## Cd3SSeTe in P3m1
SevenNet-0 (machine-learned potential) results
formation energy: -0.41 eV per atom

## 6H-carborundum, +0.5% biaxial strain in the (0001) plane
PBE results
hole mass (harmonic mean over directions): 0.613 m_e
energy relative to the unstrained cell: 0.913 meV/atom
mean in-plane stress, positive in tension: 2.835 GPa
expt.: SiC (6H, P63mc): hole mass 1 m_e (p-type, Hall measurements)